Q: What does r2SCAN+rVV10 give for the reaction W-O + H2 → W-H + H-O of one molecule with one W-O bond in amorphous WO3 (at one 1.69 Å bond picked as typical, with the attacked W bonded to 5 O, and the leaving O to 1 W, with the molecule beside it, before it reacts) (remark: a learned potential made the glass; its cells are open ones, with large voids)?
A: The W–O distance (attacked atom to leaving atom) is 1.69 angstrom, the distance of the molecule's attacking hydrogen atom from the attacked tungsten atom is 4.15 angstrom, the H–H separation between the attacking and transferring atoms of the molecule is 0.75 angstrom and the d(O_leaving–H_transferred) is 3.30 angstrom.